{"compound": "Cs₂I₆LiLu", "space_group": "Fm3̄m", "method": "HSE06", "calculated band gap E_g [eV]": 4.26}
{"compound": "C₂Na₂O₆Zn", "space_group": "R3̄m", "method": "HSE06", "calculated band gap E_g [eV]": 4.69}
{"compound": "trigonal F₆GeK₂", "method": "HSE06", "calculated band gap E_g [eV]": 8.84}
{"compound": "full-Heusler Fe2NbAl", "space_group": "Fm-3m", "method": "r²SCAN", "calculated band gap E_g [eV]": 0.60}
{"compound": "fluorite-type H₂Rh", "method": "r²SCAN", "calculated band gap E_g [eV]": 0.00}
{"compound": "Ba2SbCl", "space_group": "R-3m", "method": "HSE06", "calculated band gap E_g [eV]": 1.40}
{"compound": "Cs₂I₆LiSc", "space_group": "Fm3̄m", "method": "HSE06", "calculated band gap E_g [eV]": 3.23}
{"compound": "cubic RbPbI3", "space_group": "Pm-3m", "method": "HSE06", "calculated band gap E_g [eV]": 1.75}
{"compound": "B₂Rh₂Zn", "space_group": "I4/mmm", "method": "r²SCAN", "calculated band gap E_g [eV]": 0.00}
{"compound": "β-BrHfN", "space_group": "R3̄m", "method": "HSE06", "calculated band gap E_g [eV]": 2.82}
{"compound": "BeSiZr", "space_group": "P6₃/mmc", "method": "r²SCAN", "calculated band gap E_g [eV]": 0.00}
{"compound": "KLiTe", "space_group": "P63/mmc", "method": "G0W0 with spin-orbit coupling", "calculated band gap E_g [eV]": 4.05}
{"compound": "BiCa₂Cl", "space_group": "R3̄m", "method": "HSE06", "calculated band gap E_g [eV]": 0.97}
{"compound": "Cs3AlF6", "space_group": "Fm-3m", "method": "PBE0", "calculated band gap E_g [eV]": 9.20}